Q: What does RPBE//r2SCAN+rVV10 give for the removal of one surface atom as IrCl(g) on Cl/Ir(100) with 10.2 Cl atoms nm⁻² adsorbed on the originally clean surface (surface unit cell of 1.18 nm²) (remark: not checked against measurements; an upper bound)?
A: The energy of removal at the most favourable site found, using surface ligands where any are needed is 5.06 eV.

Q: What does rev-vdW-DF2//r2SCAN+rVV10 give for the removal of one surface atom as GeH4(g) on Ge(111), each top Ge atom capped by one H, after adsorption of 1.6 H nm⁻² (surface unit cell of 1.25 nm²) (remark: not checked against measurements; a rebuilt layer, which a real surface needn't reach; an upper bound)?
A: The energy of removal at the most favourable site found, using surface ligands where any are needed is 1.87 eV.

Task: estimate the RPBE//r2SCAN+rVV10 result for the removal of one surface atom as H2O(g) on fluorinated monoclinic HfO2 (001) surface with 7.6 F in bridging sites per nm², after 5.7 HF per nm² adsorbed (surface unit cell of 1.05 nm²) (remark: not checked against measurements; a rebuilt layer, which a real surface needn't reach; an upper bound; the starting surface has a lower form).
Answer: energy of removal at the most favourable site found, using surface ligands where any are needed 0.15 eV